Simulation summary

## pair of neutral Ti and Ag atoms in vacuum, lowest-energy electronic solution found
scalar-relativistic r2SCAN results
highest occupied orbital energy (2 Å apart): -3.63 eV
highest occupied orbital energy (2.2 Å apart): -3.63 eV
highest occupied orbital energy (2.4 Å apart): -3.67 eV

## pair of neutral Rb and Nb atoms in vacuum, lowest-energy electronic solution found
scalar-relativistic r2SCAN results
highest occupied orbital energy (1.3 Å apart): -4.26 eV
highest occupied orbital energy (1.4 Å apart): -4.08 eV
highest occupied orbital energy (1.5 Å apart): -3.91 eV
highest occupied orbital energy (1.6 Å apart): -3.60 eV
highest occupied orbital energy (1.8 Å apart): -3.14 eV
highest occupied orbital energy (2 Å apart): -2.88 eV

## pair of neutral Al and Cs atoms in vacuum, lowest-energy electronic solution found
scalar-relativistic r2SCAN results
highest occupied orbital energy (0.6 Å apart): -2.51 eV
highest occupied orbital energy (0.7 Å apart): -3.41 eV
highest occupied orbital energy (0.8 Å apart): -3.21 eV
highest occupied orbital energy (0.9 Å apart): -3.20 eV
highest occupied orbital energy (1 Å apart): -2.92 eV
highest occupied orbital energy (1.1 Å apart): -3.52 eV

## pair of neutral P and Zn atoms in vacuum, lowest-energy electronic solution found
scalar-relativistic r2SCAN results
highest occupied orbital energy (0.5 Å apart): -2.87 eV
highest occupied orbital energy (0.6 Å apart): -7.17 eV
highest occupied orbital energy (0.7 Å apart): -7.45 eV
highest occupied orbital energy (0.8 Å apart): -7.22 eV
highest occupied orbital energy (0.9 Å apart): -6.78 eV
highest occupied orbital energy (1 Å apart): -6.45 eV